- Nb₆SiC₂N₃ (Amm2), uniaxial strain ε = -0.8% along [001]: DFT-r2SCAN lattice constant a 5.988 angstrom, unit-cell edge length b 2.993 angstrom, c 16.16 angstrom, D_calc 7.472 g/cm³, average nearest-neighbour interatomic distance 2.260 angstrom, minimum distance from C to its nearest neighbors 2.214 angstrom
- SnSiO₄ (Cmmm), under biaxial strain of -1.6% in the (100) plane: rigid-ion Morse (force field) ΔE vs. the undeformed cell 6.952 meV/atom, half-trace of the in-plane stress tensor (compression negative) -7.063 GPa
- SiSn (P3m1): DFT-r2SCAN Debye temperature from elastic constants 335.6 K
- Sn₂SiGeS₄Se₄ (C2): PBEsol0 computed smallest direct gap 3.490 eV